Computed values

cubic ThMnNi4(111) surface [F-43m] / r2SCAN meta-GGA (remark: on the second side of (111), next to Mn, Ni and Th) / N2 dissociation barrier relative to the adsorbed molecule at the r2SCAN level 1.27 eV / adsorption energy ΔE_ads of N2 dissociated into neighboring fragments, calculated with r2SCAN -2.08 eV